Simulation summary

r2SCAN predicts that Mn$_{2}$Pb (space group Cmcm) has a magnetization M of 0.00 μB/atom.
r2SCAN gives chalcopyrite MgSiAs$_{2}$ a magnetization M of 0.00 μB/atom.
r2SCAN gives Ba$_{4}$Mg(CN$_{2}$)$_{4}$F$_{2}$ (space group P2$_{1}$/c) a magnetization M of 0.00 μB/atom.
r2SCAN+U predicts that Cu$_{11}$Mn$_{13}$O$_{32}$ (space group R3) has a magnetization M of 0.50 μB/atom.
r2SCAN predicts that monoclinic LiYO$_{2}$ has a magnetization M of 0.00 μB/atom.
r2SCAN+U gives NiMnF$_{6}$ (space group R-3) a magnetization M of 0.62 μB/atom. Measurements on it find a saturation moment per atom of 0.569 μB (LiSbF6 type, 4.2 K, magnetization vs 1/H).
r2SCAN+rVV10 predicts that Ag$_{2}$Ga$_{2}$Te$_{3}$Se (space group C2) has a magnetization M of 0.00 μB/atom.
r2SCAN+rVV10 gives SrSnS$_{3}$ (space group Pnma) a magnetization M of 0.00 μB/atom.
r2SCAN predicts that Ba3AlS4Cl (space group Pnma) has a magnetization M of 0.00 μB/atom.
r2SCAN gives bixbyite Y$_{2}$O$_{3}$ a magnetization M of 0.00 μB/atom.
r2SCAN predicts that Mg$_{2}$CdTeSe$_{2}$ (space group Cmc2$_{1}$) has a magnetization M of 0.00 μB/atom.
r2SCAN predicts that NbNi$_{15}$Sb$_{4}$ (space group C2/m) has a magnetization M of 0.00 μB/atom.
r2SCAN+rVV10 predicts that P4S10 (space group P-1) has a magnetization M of 0.00 μB/atom.
PBEsol gives Cu4O3 (space group I41/amd) a magnetization M of 0.00 μB/atom.
r2SCAN+U predicts that FeInF6 (space group R-3) has a magnetization M of 0.00 μB/atom.
r2SCAN gives Fe$_{3}$In$_{3}$Sn$_{4}$ (space group Im-3m) a magnetization M of 0.00 μB/atom.
HSE06 predicts that corundum-type V$_{2}$O$_{3}$ (remark: the magnetic order is undecided) has a magnetization M of 0.00 μB/atom.
r2SCAN gives CuMn$_{2}$S$_{4}$ (space group Fd-3m) a magnetization M of 1.00 μB/atom.
r2SCAN predicts that Ce$_{3}$As$_{2}$N$_{2}$ (space group R-3m) has a magnetization M of 0.00 μB/atom.
r2SCAN gives Na$_{2}$NbH$_{6}$ (space group I4/mmm) a magnetization M of 0.00 μB/atom.
r2SCAN predicts that NaOCN (space group Cm) has a magnetization M of 0.00 μB/atom.
r2SCAN gives Na$_{3}$BN$_{2}$ (space group P2$_{1}$/c) a magnetization M of 0.00 μB/atom.
r2SCAN gives Ti$_{3}$C$_{2}$H (space group P-3m1) (remark: the magnetic order is undecided) a magnetization M of 0.00 μB/atom.
r2SCAN gives La$_{3}$RuIn (space group Pm-3m) a magnetization M of 0.00 μB/atom.